{"compound": "α-quartz SiO₂", "system": "Sn on the Si site (Sn(Si)), charge -1, spin 1/2, about C1 symmetry, nucleus: O with 1 Si at 1.59 Å and 1 Sn at 2.07 Å, 2.07 Å from the atom with the most spin", "method": "DFT-HSE06", "remark": "a lower, rearranged state exists", "isotropic ¹⁷O hyperfine coupling a [MHz]": -117, "axial ¹⁷O hyperfine coupling b (A∥ = a + 2b) [MHz]": -31.4, "quadrupole coupling eQVzz/h of ¹⁷O [MHz]": 3.70, "field-gradient asymmetry η": 0.74, "net spin on the atom (in its Voronoi cell) [electrons]": 0.189, "net s spin on the atom (in its PAW sphere) [electrons]": 0.014}
{"compound": "MgO", "space_group": "Fm-3m", "system": "interstitial H next to interstitial H, charge +1, spin 1/2, about D2h symmetry, nucleus: O with 1 H at 1.11 Å and 4 Mg at 2.02 to 2.14 Å, with the most spin, mean of 2 alike", "method": "DFT-HSE06", "remark": "this charge is never the stable one", "isotropic ¹⁷O hyperfine coupling a [MHz]": -191, "axial ¹⁷O hyperfine coupling b (A∥ = a + 2b) [MHz]": -38.8, "quadrupole coupling eQVzz/h of ¹⁷O [MHz]": -5.30, "field-gradient asymmetry η": 0.07, "net spin on the atom (in its Voronoi cell) [electrons]": 0.223, "net s spin on the atom (in its PAW sphere) [electrons]": 0.022}
{"compound": "zircon-type HfSiO₄", "system": "O vacancy (V(O)), charge +1, spin 1/2, about Cs symmetry, nucleus: O with 1 Si at 1.61 Å and 2 Hf at 2.22 to 2.23 Å, 1.61 Å from the atom with the most spin", "method": "r2SCAN on HSE06 geometries", "remark": "this charge is never the stable one; in a test radical the isotropic part was over 25% off the all-electron value", "isotropic ¹⁷O hyperfine coupling a [MHz]": -56.4, "axial ¹⁷O hyperfine coupling b (A∥ = a + 2b) [MHz]": -13.8}
{"compound": "α-Al₂O₃", "system": "vacancy–Si complex (V(O)–Si(Al)), charge -2, spin 1/2, about C1 symmetry, nucleus: O with 3 Al at 1.78 to 1.85 Å, 2.37 Å from the atom with the most spin", "method": "DFT-HSE06", "isotropic ¹⁷O hyperfine coupling a [MHz]": -82.1, "axial ¹⁷O hyperfine coupling b (A∥ = a + 2b) [MHz]": -10.7, "net spin on the atom (in its Voronoi cell) [electrons]": 0.081, "net s spin on the atom (in its PAW sphere) [electrons]": 0.009, "net p spin on the atom (in its PAW sphere) [electrons]": 0.050}
{"compound": "beta-Ga2O3", "space_group": "C2/m", "system": "Zn on Ga's site, charge +1, spin 1, on the Ga site with 4 O at a mean 1.84 Å, about Cs symmetry, nucleus: O with 2 Ga at 1.91 to 2.04 Å and 1 Zn at 2.01 Å, with the most spin, mean of 2 alike", "method": "PBEsol on HSE06 geometries", "isotropic ¹⁷O hyperfine coupling a [MHz]": -18.8, "axial ¹⁷O hyperfine coupling b (A∥ = a + 2b) [MHz]": -40.9, "quadrupole coupling eQVzz/h of ¹⁷O [MHz]": -5.15, "net spin on the atom (in its Voronoi cell) [electrons]": 0.530}
{"compound": "hexagonal La₂O₃", "space_group": "P3̄m1, trigonal", "system": "O vacancy (V(O)), charge -1, spin 1/2, on the O site with 6 La at a mean 2.73 Å, about C3v symmetry, nucleus: O with 4 La at 2.31 to 2.40 Å, 2.37 Å from the atom with the most spin, mean of 3 alike", "method": "r2SCAN on HSE06 geometries", "remark": "this charge is never the stable one; the defect's images may have set the spin's place; in a test radical the isotropic part was over 25% off the all-electron value", "isotropic ¹⁷O hyperfine coupling a [MHz]": -2.88, "axial ¹⁷O hyperfine coupling b (A∥ = a + 2b) [MHz]": -3.11}
{"compound": "monoclinic HfO2", "space_group": "P21/c", "system": "Cr on Hf's site, charge -1, spin 3/2, about C1 symmetry, nucleus: O with 3 Hf at 2.07 to 2.12 Å, 2.75 Å from the atom with the most spin", "method": "DD-PBE0 on HSE06 geometries", "isotropic ¹⁷O hyperfine coupling a [MHz]": -3.22, "axial ¹⁷O hyperfine coupling b (A∥ = a + 2b) [MHz]": -1.10, "quadrupole coupling eQVzz/h of ¹⁷O [MHz]": 2.08, "net spin on the atom (in its Voronoi cell) [electrons]": 0.016}
{"compound": "monoclinic ZrO₂", "system": "vacancy–F complex (V(O)–F(O)), charge 0, spin 1/2, on the O site with 4 Zr at a mean 2.21 Å and the O site with 3 Zr at a mean 2.09 Å, about C1 symmetry, nucleus: O with 3 Zr at 2.05 to 2.14 Å, 5.08 Å from the atom with the most spin", "method": "PBEsol on HSE06 geometries", "isotropic ¹⁷O hyperfine coupling a [MHz]": -3.17, "axial ¹⁷O hyperfine coupling b (A∥ = a + 2b) [MHz]": -0.64, "quadrupole coupling eQVzz/h of ¹⁷O [MHz]": -0.66, "net spin on the atom (in its Voronoi cell) [electrons]": 0.006}